First-principles data

rock-salt Al₀.₆₇Sc₀.₃₃N co-doped with 8.33 at.% Zn and 8.33 at.% Si (cation basis) (fully relaxed Al₂₄Sc₁₆Si₄Zn₄N₄₈ supercell, one special quasi-random structure) was studied in r²SCAN+rVV10 (remark: this method missed its lab check), where its total energy difference with respect to the wurtzite phase equals 182.3 meV per formula unit.